DFT results

We ran r2SCAN+U on VAl3O6 in R3 and found that its density is 4.23 g/cm³ and its energy above competing phases is 31 meV/atom. When HgCd3Te4 in P-43m is calculated with r2SCAN meta-GGA, the density is 6.16 g/cm³, the energy above competing phases is 4 meV/atom and the cohesive energy is 2.07 eV/atom.